amorphous HfO2 slab terminated by 6.7 F per nm², reaction [C6H6N]H* + Ru(EtCp)2 → [C6H6N]Ru(EtCp)* + EtCpH (Ru(EtCp)2 = bis(ethylcyclopentadienyl)ruthenium) at a full inhibitor layer of aniline (bound by aniline → aniline*; 3.3 per nm²), less one molecule per cell,, cell footprint 1.19 nm², gas pressure set to 10 Pa by transition-state theory on optB88-vdW//r²SCAN+rVV10 (remark: not checked against measurements; one patch of a glass that a learned potential made; other bonds change too; the slab has a lower form; with estimated vibrations) -> Arrhenius activation energy for desorption of the gaseous product at 250 °C 1.04 eV, base-10 logarithm of the product desorption rate constant in s⁻¹ at 250 °C 8.3